DFT results

formula  system  method  remark  electronic reaction energy [eV]  reaction free energy with each gas at 1 bar (200 °C) [eV]  reaction free energy with each gas at 1 bar (300 °C) [eV]  reaction free energy with each gas at 1 bar (400 °C) [eV]
gas-to-solid reaction forming one MoSi2(s) from MoI4(g) and 12 SiH2Cl2(g), with 8 SiHCl3(g), 2 SiI2(g) and 8 H2(g) as by-products  -  RPBE//rev-vdW-DF2  this method missed its lab check, putting depositions too far uphill  -0.36  -2.90  -3.35  -3.82
reaction 2 Ni(EtCp)2(g) + 3 Al(C2H5)3(g) → Ni2Al3(s) + 4 cyclo[C(CHCH3)CHCHCHCH](g) + 9 C2H4(g) + 13/2 H2(g)  -  optB88-vdW//rev-vdW-DF2  this method missed its lab check, putting depositions too far uphill  7.76  -3.17  -5.06  -6.95
the reaction Ti(N(CH3)2)3Cp(g) + 2 SiH3CH3(g) → TiSi2(s) + CpH(g) + HN(CH3)2(g) + 2 CH3NCH2(g) + 2 H2(g) + 2 CH4(g)  -  RPBE//rev-vdW-DF2  this method missed its lab check, putting depositions too far uphill  1.29  -2.07  -2.73  -3.38
reaction Ir(hfac)(CO)2(g) + 2 HCOOH(g) → Ir(s) + CF3CHO(g) + 7 CO(g) + 1/2 H2(g) + 3 HF(g)  hfac: hexafluoroacetylacetonate  rev-vdW-DF2  this method missed its lab check, putting depositions too far uphill  5.96  -1.04  -2.35  -3.65
the reaction ZrI4(g) + 4 SiH2I2(g) → ZrSi2(s) + 2 SiI2(g) + 8 HI(g)  -  r²SCAN+rVV10//rev-vdW-DF2  this method missed its lab check, putting depositions too far uphill  9.03  5.58  4.95  4.32
reaction Co(acac)3(g) + SiH4(g) → CoSi(s) + 9/2 C2H4(g) + 6 CO(g) + 7/2 H2(g)  acac: acetylacetonate  optB88-vdW//rev-vdW-DF2  this method missed its lab check, putting depositions too far uphill  9.75  -0.15  -1.97  -3.77
the reaction Mo(acac)3(g) + 3/4 (CH3)3CNH2(g) → Mo(s) + 3/4 CH3C(CH2)CH3(g) + 3/4 CH3CN(g) + 21/4 C2H4(g) + 3 CO2(g)  acac: acetylacetonate  optB88-vdW//rev-vdW-DF2  this method missed its lab check, putting depositions too far uphill  5.90  -0.67  -1.91  -3.13
the reaction Rh(EtCp)(CO)2(g) + 2 CH3OH(g) → Rh(s) + EtCpH(g) + 1/20 cyclo[C(CHCH3)CHCHCHCH](g) + 2 CO2(g) + 33/20 CH4(g)  EtCpH: 1-ethylcyclopentadiene  r²SCAN+rVV10//rev-vdW-DF2  this method missed its lab check, putting depositions too far uphill  -2.11  -3.07  -3.24  -3.41